| Formula | Case | Functional | Remark | Result |
|---|---|---|---|---|
| reaction WHCp2* → WH(Cp)* + (Cp)* on W(110) | - | harmonic transition-state theory on optB88-vdW//rev-vdW-DF2 | the same calculation in rev-vdW-DF2 missed its lab check on barriers | log10 of the forward rate coefficient in s⁻¹ at 200 °C 10.7; log10 of the forward rate coefficient in s⁻¹ at 300 °C 11.0; log10 of the forward rate coefficient in s⁻¹ at 400 °C 11.3; log10 of the reverse rate constant in s⁻¹ at 300 °C, per site at unit coverages 8.3 |
| AlN(10-10), outermost Al atoms each bonded to one NH2, outermost N atoms each bonded to one H | reaction N-H* + MoO2Cl2 → N-MoO2Cl* + HCl (first ligand exchange), 0.93 nm² surface cell | RPBE//r2SCAN+rVV10 | r2SCAN+rVV10 missed its lab check on barriers; a lower path may exist | E_a from the adsorbed state 0.48 eV; E_TS relative to separated reactants 0.37 eV; reverse reaction barrier relative to the adsorbed product state 0.49 eV; overall energy barrier including desorption (largest rise from any state to a later one) 0.69 eV |
| hydroxylated m-HfO2(001) with 7.6 bridging OH/nm² | band of the O-H stretch of weakly hydrogen-bonded OH bonded to two Hf (2 modes per cell) at the reacting site after the step O-H* + HfCl4 → O-HfCl3* + HCl, cell area 1.1 nm² | r2SCAN+rVV10 | such values missed their lab check in r2SCAN+rVV10; the product may have lower forms | harmonic vibrational frequency (intensity-weighted average) 3742 cm⁻¹; harmonic frequency with H replaced by D 2725 cm⁻¹ |
| Cu_5/InP(110) (clean surface) | adsorbed without reacting with the surface | GGA-PBEsol | the same calculation in r2SCAN+rVV10 missed its lab check; may include a change of the surface itself; an atom lies within the surface; rests on an intact structure that is metastable against reacting with the surface | energy of the heaped or upright form less the flat-lying form -0.42 eV |